DFT results

With DFT (PBE), we obtain for LaHf2TaO8 (I-4) (on the lattice of LuHf2TaO8) (remark: doubtful) an average electron effective mass of 1.92 m0.
Calculations on Ga4PNSb2 (I-4) with r2SCAN meta-GGA yield an average electron effective mass of 0.10 m0.
With DFT (PBEsol), we obtain for Ba2O6PbZr (No. 123) ((110) plane strained biaxially by -0.5%) an average electron effective mass of 0.29 m0.
Calculations on Mg4N4Ti (No. 215) with revPBE yield an average electron effective mass of 3.13 m0.
Calculations on MgMn3S4 (No. 115) with DFT (PBEsol) yield an average electron effective mass of 1.76 m0.
Calculations on CdHg2S5Zn2 (No. 44) with DFT-LDA yield an average electron effective mass of 0.06 m0.
With DFT-LDA, we obtain for CdMgO3Zn (No. 8) an average electron effective mass of 0.15 m0.
Calculations on BrCl2Cs3IK (No. 123) ([001]–[100] shear strain: +4.5%) with DFT (PBEsol) yield an average electron effective mass of 0.40 m0.
Calculations on Cu2GaO4Sc (No. 164) with DFT (PBE) yield an average electron effective mass of 0.46 m0.
With PW91, we obtain for rhombohedral BaO3Ti (+1.5% strain applied along the [0001] axis) an average electron effective mass of 1.10 m0. Experimentally, unstrained BaO3Ti (P4mm) has an electron mass of 6.5 m_e.
With DFT (PBE), we obtain for Li2NbO6Ta (No. 148) an average electron effective mass of 0.63 m0.
With PBE+D3(BJ), we obtain for ordered In0.75Ga0.25Se (No. 6) (-1.2% strain applied along the [100] axis) an average electron effective mass of 0.08 m0.